First-principles data

## HfReS<sub>2</sub>Se<sub>2</sub> [P-3m1, no. 164]
DFT (LDA) results
remark: doubtful
formation energy per atom: -0.90 eV atom⁻¹